First-principles data

Q: What does r²SCANh give for Y_Sc (site 1 of 4) in Sc₇InN₈ (space group P4/mmm, #123) (doped with 14.3% yttrium)?
A: The computed widest gap near the Fermi level is 1.078 eV and the computed gap between filled and empty levels is 1.078 eV.

Q: What does r2SCAN give for IrPt₂B₂(001) surface (space group C2/m, #12) (10.8 Å thick film)?
A: The computed band gap is 0.00 eV.

Task: estimate the r²SCAN+D3(BJ)-ATM+SOC result for AuGaSe₂ (space group I4̄2m, #121) (remark: doubtful: it includes the strain energy of another functional's geometry).
Answer: energy of formation -0.38 eV/atom

Q: What does HSE06 give for the (010) surface of InPd4Sb3 (space group Imm2) (5.6 Å film) (remark: doubtful)?
A: The density of states within about 0.2 eV of the Fermi level is 0.705 states/eV per atom.

Q: What does r2SCAN give for ScSbO₄ (space group Cmmm, #65)?
A: The bulk modulus is 193 GPa.

Task: estimate the r²SCAN+rVV10 result for In_Fe in cubic BaFeO₃ (substituted fraction x = 1/8).
Answer: substitution energy -0.07 eV

Q: What does PBEsol+SOC give for Al₂MnWO₈ (space group Cmmm, #65)?
A: The largest spin moment on one atom is 2.645 μB and the largest orbital moment on one atom, in size is 0.017 μB.

Task: estimate the rev-vdW-DF2 result for Ta_Ba in trigonal barium silicide (space group P3̄m1, #164) (substituted fraction x = 1/9).
Answer: density of states within about 0.4 eV of the Fermi level 0.396 states/eV per atom

Q: What does HSE06+D3(BJ) give for Se_Cl (2-fold site) in NbCl₃I (space group C2/m, #12) (substituted fraction x = 1/18)?
A: The computed gap between filled and empty levels is 0.676 eV, the net spin moment of the cell is 1 μB and the largest spin moment on one atom is 0.593 μB.

Q: What does PBEsol give for Pt substituting for Sn in Sn6SiO8 (space group I-4m2) (1 in 12)?
A: The computed widest gap near the Fermi level is 0.354 eV and the computed gap between filled and empty levels is 0.000 eV.

Task: estimate the HSE06 result for LaRhPF (space group P4/nmm, #129) (remark: doubtful: it includes the strain energy of another functional's geometry).
Answer: energy of formation -2.36 eV/atom

Task: estimate the PBEsol result for Sb_Sn in stannite-type copper zinc tin selenide (substituted fraction x = 1/4).
Answer: substitution energy 1.02 eV

Q: What does HSE06 give for SiGe(010) surface (space group Fmmm, #69) (H-terminated 14.3 Å slab)?
A: The computed band gap is 0.98 eV.
When Si0.5Ge0.5 (alloy, amorphous) is measured, the optical gap is 1.43 eV (film, hydrogenated a-Si,Ge:H, about 50 at.% Ge, magnetron sputtered, Tauc plot).

Task: estimate the r²SCAN+SOC result for Ba₂MgAu₄Si₃ (space group P4̄m2, #115).
Answer: density of states within about 0.4 eV of the Fermi level 0.394 states/eV per atom

Q: What does LDA give for the (11-20) surface of CdHgSSe (space group P3m1) (8.5 Å film)?
A: The computed smallest direct gap is 1.189 eV.

Task: estimate the PBEsol+U+SOC result for NdTeCl (space group P4/nmm, #129).
Answer: largest spin moment on one atom 2.834 μB and largest orbital moment on one atom, in size 1.855 μB